SrLaNS (#160)
functional: WC
remark: doubtful: it includes the strain energy of another functional's geometry
ΔE_f: -1.89 eV/atom

CsAuC2 (P4/mmm)
functional: PET-OMat-S (machine-learned potential)
ΔE_f: 0.09 eV/atom

InTaO₄ (#14)
functional: hybrid DFT (HSE06)
ΔE_f: -2.41 eV/atom

LaYC₄ (#65)
functional: DFT (PBEsol)
ΔE_f: -0.14 eV/atom

MgLa₂SiO₆ (#148)
functional: r2SCAN+D3(BJ)
ΔE_f: -3.51 eV/atom

Cu₃Y₂AlO₆ (#12)
functional: hybrid DFT (HSE06)
ΔE_f: -2.39 eV/atom

Cu2Ga2Te3S (C2)
functional: r2SCAN+rVV10+SOC
ΔE_f: -0.40 eV/atom

CaZnHf₂O₆ (#44)
functional: r2SCAN+D3(BJ)-ATM
remark: doubtful: it includes the strain energy of another functional's geometry
ΔE_f: -3.22 eV/atom

ZrRu₂In (#225)
functional: rSCAN
remark: doubtful: it includes the strain energy of another functional's geometry
ΔE_f: -0.46 eV/atom

BaAg₂SiSe₄ (#23)
functional: SCAN
remark: doubtful: it includes the strain energy of another functional's geometry
ΔE_f: -0.89 eV/atom

In2AlNSb2 (I-4m2)
functional: DFT (PBEsol)
ΔE_f: 0.17 eV/atom

Ba2GeI6 (R-3m)
functional: rVV10
ΔE_f: -1.59 eV/atom

Ti₂MoNi (#123)
functional: SevenNet-0 (machine-learned potential)
ΔE_f: -0.42 eV/atom

Ga₄In₂N₂Sb₃As (#1)
functional: DFT (PBEsol)
ΔE_f: -0.07 eV/atom

Cu₂ZnGeSeS₂Te (#8)
functional: DFT (PBEsol)
ΔE_f: -0.33 eV/atom

IrAuSn₄ (#123)
functional: DFT (r2SCAN)
ΔE_f: -0.17 eV/atom

Pb₃HgTe₄ (#123)
functional: DFT (PBEsol)
ΔE_f: -0.26 eV/atom

NaMg₂InSe₄ (#121)
functional: DFT (PBEsol)
ΔE_f: -0.98 eV/atom

ordered In₀.₂Ga₀.₈P (#44)
functional: DFT (r2SCAN)
ΔE_f: -0.48 eV/atom

Ir₄Sn₇Pb (#215)
functional: PET-MAD-S 1.6 (machine-learned potential)
ΔE_f: -0.24 eV/atom

V₂TaSn (#63)
functional: MACE-MPA-0 (machine-learned potential)
ΔE_f: -0.06 eV/atom

RuWP2 (P63/mmc)
functional: DFT (LDA)
ΔE_f: -0.48 eV/atom

TaRuIrAl (Pmmm)
functional: hybrid DFT (HSE06)
remark: doubtful: it includes the strain energy of another functional's geometry
ΔE_f: -0.82 eV/atom

KTlH₂I₄ (#97)
functional: DFT (LDA)
ΔE_f: -0.82 eV/atom

VTaSi (P4/nmm)
functional: DFT (r2SCAN)
ΔE_f: -0.21 eV/atom

Hg6SSeTe4 (P3m1)
functional: DFT (LDA)
remark: doubtful: it includes the strain energy of another functional's geometry
ΔE_f: -0.13 eV/atom

Al₃B₃P₄As₂ (#156)
functional: DFT (PBEsol)
ΔE_f: -0.14 eV/atom

Mg₂PI (#160)
functional: DFT (r2SCAN)
ΔE_f: -0.88 eV/atom

HgAl2Se2Te2 (C2)
functional: PET-OMat-S (machine-learned potential)
ΔE_f: -0.54 eV/atom

LiScTe₂ (#164)
functional: GAM
ΔE_f: -0.78 eV/atom

NbMoCN (P-6m2)
functional: AM05
remark: doubtful: it includes the strain energy of another functional's geometry
ΔE_f: -0.59 eV/atom

Ga₂ZnGeO₆ (#146)
functional: r2SCAN+D3(BJ)-ATM
ΔE_f: -1.93 eV/atom